{"compound": "NiPdF4", "space_group": "P-421m", "method": "r2SCAN+U", "density [g/cm³]": 5.32, "energy above competing phases [meV/atom]": 17}
{"compound": "zinc scandium nitride (ZnScN)", "space_group": "P3", "method": "r²SCAN", "energy of formation [eV per atom]": -1.35}
{"compound": "rubidium potassium sodium antimonide (RbK2Na6Sb3)", "space_group": "P-3m1", "system": "(0001) slab", "method": "r²SCAN", "surface energy [J/m²]": 0.28}
{"compound": "NbV2O6", "space_group": "C2/m", "method": "r2SCAN+U", "volume [Å³ per atom]": 12.3}
{"compound": "manganese titanium telluride (MnTiTe2)", "space_group": "C2/m", "method": "r2SCAN+rVV10", "energy of formation [eV per atom]": -0.67}
{"compound": "VFeAl intermetallic", "space_group": "Imma", "method": "r²SCAN", "largest atomic moment [μB]": 2.36, "magnetisation [T]": 0.00, "size of the spin polarisation at Fermi level [%]": 0.00, "lead of parallel spins over the best other order [meV per magnetic atom]": -37}
{"compound": "MgTiNb2 intermetallic", "space_group": "Ibam", "method": "r²SCAN", "volume [Å³ per atom]": 18.9}
{"compound": "Zr2SBr2(0001) surface", "space_group": "P63/mmc", "method": "r2SCAN+D4", "work function [eV]": 3.49}
{"compound": "molybdenum oxide (Mo2O3)", "space_group": "Pbcn", "method": "HSE06", "calculated band gap [eV]": 0.42}
{"compound": "neodymium titanium telluride (NdTiTe3)", "space_group": "P21/m", "method": "r2SCAN+rVV10", "remark": "4f moments left out", "largest atomic moment [μB]": 1.14, "magnetisation [T]": 0.01, "size of the spin polarisation at Fermi level [%]": 50, "lead of parallel spins over the best other order [meV per magnetic atom]": -57}
{"compound": "FeNi3Al2 intermetallic", "space_group": "P-3m1", "method": "r²SCAN", "net moment [μB per atom]": 0.00}
{"compound": "AcMnGa3 intermetallic", "space_group": "Pm-3m", "system": "double counting: fixed, bands: pbesol, kelvin: 600", "method": "PBEsol+DMFT at 600 K with a fixed double counting", "magnetic ions' share of the states at the poorer edge of the gap by DMFT, taken as 0 if there is no gap or a wide band sets it [%]": 0.00}
{"compound": "Li16CuTi5Nb2Si8O39(O2)", "space_group": "P1", "method": "r²SCAN", "bulk modulus [GPa]": 91}
{"compound": "LuScRuAu", "space_group": "P4/nmm", "method": "PBEsol", "volume [Å³ per atom]": 18.4}
{"compound": "manganese gold telluride (Mn2Au2Te)", "space_group": "P21/m", "method": "r2SCAN+rVV10", "density [g/cm³]": 10.75, "energy above competing phases [meV/atom]": 78, "cohesive energy [eV/atom]": 3.74, "states at Fermi level [per eV per atom]": 0.33}
{"compound": "Sn(OH)Br", "space_group": "P3", "method": "r2SCAN+rVV10", "net moment [μB per atom]": 0.00}